Computed values

| formula | space group | method | remark | result |
|---|---|---|---|---|
| Re2Al | I4/mmm, no. 139 | r2SCAN | metallic, and in good metals electrons carry most of the heat | electronic thermal conductivity by Wiedemann Franz at 300 K 49 W/(m K); bulk over shear modulus 1.79; longitudinal sound speed 5.56 km/s; transverse sound speed 3.15 km/s; mean sound speed 3.50 km/s; Debye temperature 430 K; minimum lattice thermal conductivity 1.1 W/(m K) |
| Y2RhPd | P4/mmm, no. 123 | r2SCAN | metallic, and in good metals electrons carry most of the heat | electronic thermal conductivity by Wiedemann Franz at 300 K 68 W/(m K); bulk over shear modulus 3.01; longitudinal sound speed 4.44 km/s; transverse sound speed 2.13 km/s; mean sound speed 2.40 km/s; Debye temperature 260 K; minimum lattice thermal conductivity 0.64 W/(m K) |
| Zr2TiNi | P4mm, no. 99 | r2SCAN | metallic, and in good metals electrons carry most of the heat | electronic thermal conductivity by Wiedemann Franz at 300 K (PBEsol) 10 W/(m K); bulk over shear modulus 3.05; longitudinal sound speed 5.05 km/s; transverse sound speed 2.41 km/s; mean sound speed 2.71 km/s; Debye temperature 308 K; minimum lattice thermal conductivity 0.80 W/(m K) |
| Sc3GaO | P63/mmc, no. 194 | r2SCAN | metallic, and in good metals electrons carry most of the heat | electronic thermal conductivity by Wiedemann Franz at 300 K 6.1 W/(m K); bulk over shear modulus 1.52; longitudinal sound speed 6.27 km/s; transverse sound speed 3.71 km/s; mean sound speed 4.11 km/s; Debye temperature 480 K; minimum lattice thermal conductivity 1.2 W/(m K) |
| Y3Sb2Te | P-3m1, no. 164 | r2SCAN+rVV10 | metallic, and in good metals electrons carry most of the heat | electronic thermal conductivity by Wiedemann Franz at 300 K (r2SCAN) 33 W/(m K); bulk over shear modulus 1.62; longitudinal sound speed 4.46 km/s; transverse sound speed 2.59 km/s; mean sound speed 2.88 km/s; Debye temperature 277 K; minimum lattice thermal conductivity 0.56 W/(m K) |
| HfNiCuAl | F-43m, no. 216 | r2SCAN | metallic, and in good metals electrons carry most of the heat | electronic thermal conductivity by Wiedemann Franz at 300 K 25 W/(m K); bulk over shear modulus 2.68; longitudinal sound speed 5.02 km/s; transverse sound speed 2.51 km/s; mean sound speed 2.81 km/s; Debye temperature 346 K; minimum lattice thermal conductivity 0.95 W/(m K) |
| Ba2CuAg | R3m, no. 160 | r2SCAN+rVV10 | metallic, and in good metals electrons carry most of the heat | electronic thermal conductivity by Wiedemann Franz at 300 K (r2SCAN) 25 W/(m K); bulk over shear modulus 2.43; longitudinal sound speed 2.42 km/s; transverse sound speed 1.25 km/s; mean sound speed 1.40 km/s; Debye temperature 124 K; minimum lattice thermal conductivity 0.24 W/(m K) |
| Li2PdGa | F-43m, no. 216 | r2SCAN | metallic, and in good metals electrons carry most of the heat | electronic thermal conductivity by Wiedemann Franz at 300 K 83 W/(m K); bulk over shear modulus 2.48; longitudinal sound speed 4.49 km/s; transverse sound speed 2.30 km/s; mean sound speed 2.57 km/s; Debye temperature 319 K; minimum lattice thermal conductivity 0.88 W/(m K) |